First-principles data

1. Na$_{2}$AgAuTeSe (No. 25): GGA-PBE volume 24 Å³ per atom
2. Ti$_{2}$NbN$_{3}$ (No. 139), (001) surface, 6.5 Å thin film: GGA-PBEsol density of states within about 0.2 eV of the Fermi level 0.333 states/eV per atom